First-principles data

crystal & system & theory & remark & new C–Cu bond length in the product [Å] \\
\hline
CuCl (110) & ligand transfer Cl* + Ga(CH3)3 → CH3* + GaCl(CH3)2, which hands CH3 to a top Cu atom (originally bonded to 3 Cl), 1.60 nm² slab cell & r2SCAN+rVV10 & other bonds change too; the product has a lower form; the whole slab distorted, so it may not be the real surface & 2.03 \\